crystal & symmetry & system & theory & remark & result \\
\hline
rhombohedral indium cobalt fluoride InCoF6 & R-3, no. 148 & - & LDA+U & doubtful: the cells may differ in a second way, such as a distortion that only some of them made, so their differences needn't come from the stated change & density of states within about 0.4 eV of the Fermi energy 0.343 states/eV per atom \\
trigonal intermetallic SrLa2 & P-3m1, no. 164 & - & r²SCAN & - & cell length a 3.903 Å; lattice parameter c 9.796 Å; mass per unit volume 4.696 g/cm^3; mean nearest-neighbour (NN) spacing 3.733 Å; min. internuclear distance 3.649 Å \\
monoclinic Zn2SeTe & Cm, no. 8 & bismuth incorporated on the tellurium sublattice (site 2 of 3), substituted fraction x = 1/9 & PET-OMAD-S (machine-learned potential) & - & energy of substitution 1.86 eV \\
orthorhombic Y8P4TeSe3 & Imm2, no. 44 & - & r²SCAN & - & mass per unit volume 5.133 g/cm^3; mean nearest-neighbour (NN) spacing 2.830 Å; cell length a 4.032 Å; lattice parameter b 27.58 Å; lattice parameter c 6.979 Å; average distance from Te to its 6 nearest neighbors 3.090 Å \\
orthorhombic barium gold silicide Ba2Au3Si & Pmm2, no. 25 & neutral barium vacancy defect (next to 8 Au and 4 Si), supercell size: 24 atoms & GGA-PBEsol & - & density of states within about 0.4 eV of the Fermi energy 0.539 states/eV per atom \\
monoclinic K2Ge2F4ICl & Pm, no. 6 & - & r²SCAN & - & compression modulus 9 GPa \\
tetragonal Sr2NiO3Cl(100) & P4/nmm, no. 129 & 7.6 Å thick layer & GGA-PBEsol & - & density of states within about 0.2 eV of the Fermi energy 0.291 states/eV per atom; degree of spin polarisation around E_F 19.19 %; max. atomic spin moment m_s 0.792 μB \\
monoclinic magnesium lead selenide MgPb4Se5(100) & C2/m, no. 12 & 6.1 Å thick layer & vdW-DF-C09 & doubtful: it includes the strain energy of another functional's geometry & surface energy γ 0.63 J m-2 \\
tetragonal intermetallic MnCoNi2(100) & I4/mmm, no. 139 & 6.9 Å thick layer & LDA & - & work function 4.53 eV \\
monoclinic intermetallic NbIr(001) & P21/m, no. 11 & 19.5 Å thick layer & GGA-PBEsol & - & surface energy γ 2.46 J m-2 \\
InGa5PAs5 & Pm & Cd substituting for Ga (site 4 of 5), 1 in 10 & LDA & doubtful: it includes the strain energy of another functional's geometry & energy of substitution 1.11 eV \\
ZrWN & P4/nmm & neutral N vacancy, 24-atom cell, from the pure elements & HSE06 & doubtful: it includes the strain energy of another functional's geometry & defect formation energy -0.50 eV \\